Task: estimate the rVV10 result for tetragonal O (P42/mnm) (at 1.5 GPa).
Answer: m_e* 1.37 mₑ

Task: estimate the SCAN+rVV10 result for rhombohedral C3H12InN (R3m) (at 3 GPa).
Answer: m_e* 2.06 mₑ

Task: estimate the SOGGA result for triclinic C16H48Ge4Tl2P2 (P-1).
Answer: m_e* 0.56 mₑ

Task: estimate the PBEsol result for orthorhombic K2MnS2 (Ibam).
Answer: m_e* 3.90 mₑ

Q: What does r2SCAN+D4 give for tetragonal Mg2HgZn2S5 (I-4m2)?
A: The m_e* is 0.24 mₑ.

Q: What does r2SCAN give for tetragonal Cu6TaVTe8 (P-4m2) (biaxially strained by +3% in the (110) plane)?
A: The m_e* is 1.27 mₑ.

Task: estimate the r2SCAN result for cubic BaSnHf2O6 (Fm-3m).
Answer: m_e* 0.37 mₑ

Task: estimate the HSE06 result for alpha′-Ga2S3 (Cc) (biaxially strained by +1.2% in the (001) plane).
Answer: m_e* 0.28 mₑ

Q: What does HSE06 give for rhombohedral RbI (R3m)?
A: The m_e* is 0.35 mₑ.
Experiment gives RbI (Fm-3m) an electron mass of 0.72 m_e (polaron mass, cyclotron resonance).

Task: estimate the HSE06 result for trigonal AgGaS2 (P3m1) (remark: doubtful: the cells may differ in a second way, such as a distortion that only some of them made, so their differences needn't come from the stated change).
Answer: m_e* 0.34 mₑ

Q: What does r2SCAN give for hexagonal MoWN4 (P-6m2) (+3% biaxial strain in (11-20), no Poisson relaxation)?
A: The m_e* is 0.50 mₑ.

Task: estimate the rMGGAC result for cubic AgBGe4N4 (P-43m).
Answer: m_e* 0.50 mₑ

Q: What does HSE06+D3(BJ) give for C3H5NTe2 (P-1)?
A: The m_e* is 0.97 mₑ.

Q: What does SCAN give for rhombohedral MgCdSTe (R3m)?
A: The m_e* is 0.18 mₑ.

Q: What does rVV10 give for triclinic C10H6Se2 (P-1) (at the lattice parameters of C10H6S2)?
A: The m_e* is 1.30 mₑ.

Q: What does r2SCAN give for BaOsF6 (R-3m) (remark: doubtful)?
A: The m_e* is 7.13 mₑ.

Task: estimate the GLLB-SC result for monoclinic Ga2AlP3 (Cm) (at 3 GPa) (remark: doubtful).
Answer: m_e* 0.30 mₑ

Q: What does PBEsol give for Ca5P8 (C2/m) (+2% biaxial strain in the (001) plane, other dimensions held)?
A: The m_e* is 0.49 mₑ.

Task: estimate the revTPSS result for SiI3At (Pmn21) (at 4 GPa).
Answer: m_e* 0.50 mₑ

Task: estimate the PBEsol result for wurtz-stannite MgCu2SiS4 (biaxially strained by +1.5% in the (100) plane).
Answer: m_e* 0.22 mₑ

Q: What does rSCAN give for monoclinic AgBi2S3Cl (P21/m) (biaxially strained by +1% in the (001) plane)?
A: The m_e* is 0.32 mₑ.

Task: estimate the r2SCAN+D3(BJ) result for rhombohedral PAt3 (R-3) (biaxially strained by +1.5% in the (0001) plane).
Answer: m_e* 0.54 mₑ

Q: What does PBEsol give for monoclinic SrLaAgSe3 (C2/m)?
A: The m_e* is 0.40 mₑ.

Task: estimate the r2SCAN+D3(BJ) result for monoclinic Al2Se3S2 (Cm) (+2% strain applied along the [010] axis).
Answer: m_e* 0.65 mₑ